Calculated properties

HSE run on MgLi2SiTe4 (space group I-42m) finished: V/N = 30.2 Å^3/atom
HSE run on Pd6AuCu (space group P4/mmm) (remark: without LO-TO splitting) finished: ω_max(Γ) = 219 cm^-1
SevenNet-0 (machine-learned potential) run on Nb2Co2In (space group P4/mbm), +3% [100] uniaxial strain finished: strain energy per atom = 3.668 meV per atom, uniaxial stress σ (positive in tension) = 2.129 GPa
HSE run on La4Pd3Li (space group Pmm2), lattice parameters set to La4Au3Li values finished: calculated energy band gap = 0.00 eV